Calculated properties

According to HSE06, interfacial Y_Ni in NiSi2(110)/Si(110) (1.59×10¹⁴ cm⁻²) (remark: another sort of site lies lower; a lone dopant may differ; an idealized interface; the same calculation in r2SCAN failed its lab check) has a segregation energy (from the interior of NiSi2) of -2.04 eV and a shift of the electron barrier (doped less clean) of -0.23 eV.
According to r2SCAN+rVV10, P3121 GaPO4(0001) on P63/mmc WS2(0001) has a work of separation of 0.02 J/m², a shortest distance across of 2.57 Å and an interface dipole of 1.18 eV.
According to r2SCAN, crystalline Ni3Ta on amorphous HfO2 with 7 O/nm² between them (remark: a learned potential made the glass; this method failed its lab check) has an effective work function of 4.624 eV.
According to dielectric-dependent PBE0, a 4H-SiC channel with an a-In0.7La0.3O1.5 dielectric (remark: a learned potential made the glass) has a calculated insulator gap of 3.323 eV.
According to r2SCAN with hybrid band edges, amorphous Ga2Sr2O5 on Si (remark: a learned potential made the glass; this method failed its lab check) has an electron barrier of 0.602 eV and a hole barrier of 3.541 eV.
At the r2SCAN level, the PdGe/InP(110) contact shows an interface energy of 0.75 J/m².
According to r2SCAN+rVV10 with HSE06 band edges, a TiO2(100) (P42/mnm)/rhombohedral ZnPtF6(11-20) junction has a valence offset (film less substrate) of 1.28 eV and a conduction offset (film less substrate) of 0.39 eV.
At the r2SCAN+rVV10 with dielectric-dependent hybrid r2SCAN band edges level, a tetragonal AgGaS2(103)/tetragonal AgInS2(103) junction (remark: not checked against measurements) shows a valence offset (film less substrate) of -0.11 eV and a conduction offset (film less substrate) of 0.78 eV.
According to r2SCAN+rVV10 with HSE06 band edges, a trigonal MgAl2C2(10-11)/rock-salt NaI(110) junction has a valence offset (film less substrate) of 2.13 eV and a conduction offset (film less substrate) of 0.19 eV.
According to r2SCAN, the TiCr2/InP(001) contact has an interface energy of 0.04 J/m².
At the r2SCAN level, the Hf5Si3/AlN(0001) contact shows an interface energy of 1.71 J/m².
At the r2SCAN+rVV10 with HSE06 band edges level, a cubic GaN(110)/orthorhombic NdGaO3(001) junction (remark: 4f levels left out) shows a valence offset (film less substrate) of 1.75 eV and a conduction offset (film less substrate) of -0.92 eV.